Computed values

According to DFT (r2SCAN), TbCuGeH2 (P63/mmc) has a resistivity at 300 K of 15.7 μΩ cm.
At the DFT (r2SCAN) level, the Cu-Be compound CuBe4 (#87) shows a resistivity at 300 K of 7.4 μΩ cm.